Computed values

* Ga5AlP4As2 [P3m1], neutral As-on-Ga antisite (site 1 of 5), 36-atom cell: PW91 (remark: doubtful) total magnetization of the cell 0.001 Bohr magnetons
* CdZn4SSe4 [Cm], antimony atom occupying a zinc lattice site (site 1 of 4), substitution level 1/12: HSE06@PBE computed largest gap near E_F 0.969 eV, computed E_gap (HOMO-LUMO) 0.872 eV, total magnetization of the cell 1 Bohr magnetons, largest local spin magnetic moment μ_spin 0.229 Bohr magnetons